Computed values

r2SCAN on HSE06 geometries run on wurtzite ZnO in P63mc, N on O's site next to Na on Zn's site, charge +2, spin 1, about C1 symmetry, nucleus: Zn with 3 O at 1.93 Å and 1 N at 2.08 Å, 2.08 Å from the atom with the most spin (remark: the isotropic part lacks core polarization) finished: ⁶⁷Zn Fermi contact parameter a = 6.04 MHz, axial component (A∥ − A_iso)/2 of the ⁶⁷Zn hyperfine tensor = 3.53 MHz